Relaxed structures from a DFT study of cleavage through a sheet of Bi on Cu sites in the (111) plane of Cu (Fm-3m); 6.03 Bi per nm² or 1 per 3 primitive cells of the plane, neutral cell, cut between atomic planes 2.06 Å apart

They can include metastable forms, forms that only their symmetry keeps from distorting, and reference structures, such as a clean host or a free molecule. Many lattices were held, and may come from another functional. Learned potentials proposed many of the starting structures, and made any amorphous part.

A slab (1 Bi and 20 Cu atoms), relaxed in r2SCAN with the first 3 atoms held:
21
Lattice="3.7901 -2.1882 0 3.7901 2.1882 0 0 0 24.9" pbc="T T F"
Cu 2.529 -1.46 12.439
Cu 1.266 0.729 12.439
Cu 3.792 0.729 12.439
Cu 2.529 -1.46 6.292
Cu 1.266 0.729 6.3
Cu 3.792 0.729 6.292
Cu 1.266 -0.729 8.335
Cu 3.793 -0.731 8.335
Cu 2.528 1.458 8.335
Cu 0.005 0.001 10.385
Cu 2.526 0.001 10.385
Cu 5.056 -0.004 10.385
Cu 3.791 -0.729 14.494
Cu 2.53 1.459 14.494
Cu 5.056 1.456 14.494
Cu 0.02 0.01 16.543
Cu 2.511 0.01 16.543
Cu 5.056 -0.022 16.543
Cu 2.529 -1.46 18.554
Cu 3.792 0.729 18.554
Bi 1.266 0.729 19.645

A periodic cell of the crystal with a sheet of the guest (BiCu20), relaxed in r2SCAN with its height free:
{"group": "C2/m", "cell": {"a": 4.376, "b": 7.58, "c": 15.118, "beta": 95.54}, "sites": [["Bi", "2c", 0, 0, 0.5], ["Cu", "4h", 0, 0.3333, 0.5], ["Cu", "4i", 0.0691, 0.5, 0.2053], ["Cu", "4i", 0.1439, 0, 0.9315], ["Cu", "4i", 0.2127, 0.5, 0.6588], ["Cu", "8j", 0.0677, 0.1664, 0.2052], ["Cu", "8j", 0.1437, 0.3333, 0.9315], ["Cu", "8j", 0.2232, 0.1703, 0.6588]]}

A periodic cell of the crystal with a sheet of the guest (1 Bi and 20 Cu atoms), relaxed in r2SCAN with its height free:
21
Lattice="3.7901 -2.1882 0 3.7901 2.1882 0 -1.2634 0.7294 15.941" pbc="T T T"
Cu 1.252 0.724 1.777
Cu 3.791 0.722 1.776
Cu 6.314 0.715 1.772
Cu 3.791 -0.74 3.821
Cu 5.041 1.449 3.821
Cu 2.52 1.46 3.821
Cu 2.52 -0.003 5.861
Cu 5.046 -0.005 5.879
Cu 3.784 2.186 5.879
Cu 2.521 -1.456 7.927
Cu 1.259 0.728 7.925
Cu 3.782 0.727 7.927
Cu 1.256 -0.722 9.978
Cu 3.789 -0.728 9.98
Cu 2.517 1.463 9.978
Cu -0.002 0.01 12.031
Cu 2.518 0.01 12.027
Cu 5.048 0.003 12.033
Cu 2.519 -1.443 14.062
Cu 3.782 0.744 14.062
Bi 1.255 0.745 15.28
